Crystal	Space group	Functional	Result
orthorhombic Cs2PtPo2	Immm	r2SCAN+rVV10	energy offset between the first and second valence bands 0.19 eV
orthorhombic C4H4N4O2	Pccn	r2SCAN+rVV10	conduction-band density-of-states effective mass 7.7 m₀; effective DOS N_c (T = 300 K) 5.4e+20 cm⁻³; E_CB2 − E_CB1 0.00 eV; m_h 6.7 m₀; density-of-states mass m_d* for holes 7.2 m₀; 300 K effective density of valence-band states N_V 4.9e+20 cm⁻³
La4As3Te	Pmmm	r2SCAN+rVV10	ratio of absorption cross-section to particle volume for a small sphere suspended in water at wavelengths of 400 to 700 nm 9.7 μm²/μm³; ratio of absorption cross-section to particle volume for a small sphere suspended in water at wavelengths of 700 to 1350 nm 4.6 μm²/μm³
tetragonal CaB2C	P42/mbc	r2SCAN	interband contribution to ε_2 at 0.5 eV 33; interband contribution to ε_2 at 0.75 eV 26; interband contribution to ε_2 at 1 eV 16; interband contribution to ε_2 at 1.25 eV 12; interband contribution to ε_2 at 1.5 eV 8.6; interband contribution to ε_2 at 2 eV 4.2
ZrTi2As	Cmcm	r2SCAN	bulk modulus K 137 GPa
orthorhombic TiRhIrPt	Pmmm	r2SCAN	EFG tensor eigenvalue V_zz for Ti 0.76 ×10²¹ V/m²; EFG asymmetry (Ti) 0.08; modulus of the titanium nuclear quadrupole coupling e²Qq/h 4.55 MHz; highest-frequency Ti NQR line 0.974 MHz; EFG tensor eigenvalue V_zz for Rh -2.21 ×10²¹ V/m²; EFG asymmetry (Rh) 0.93
tetragonal Sr2Ni3CuGe4	P-4m2	r2SCAN	unscreened Drude plasma energy 4.73 eV; smallest principal Drude plasma energy ħω_p 3.62 eV; first (lowest) plasmon energy 14.65 eV; −ε_1/ε_2 at 633 nm 0.75; α_s (opaque sample) 37 %; fraction of daylight transmitted by a 10-nm-thick film 45 %
tetragonal VMn3Pd12	P4/mmm	r2SCAN	density of states at the Fermi level 0.79 per eV per atom
Ca2RhPt3Ga4	P-4m2	r2SCAN	bulk modulus K 118 GPa
PbCoHBP2O9	P-1	r2SCAN+U	Pugh ratio (K/G) 1.86; longitudinal sound velocity v_L 5.03 km s⁻¹; shear-wave speed c_s 2.81 km s⁻¹; v_m 3.13 km s⁻¹; T_Debye 415 K; minimum lattice thermal conductivity κ_min 1.2 W/(m K)
tetragonal Y2Cu4Ge3Si	P-4m2	r2SCAN	minimum copper–germanium bond distance d_min 2.36 Å; minimum copper–silicon bond distance d_min 2.41 Å; minimum yttrium–germanium bond distance d_min 3.09 Å
rhombohedral Na3NiCo3O8	R-3m	r2SCAN with spin–orbit coupling	spin splitting of the valence band 0.00 meV; valence-band spin-splitting coefficient α 0.00 eV Å; spin splitting of the conduction band 0.00 meV; CB spin-splitting coefficient α 0.00 eV Å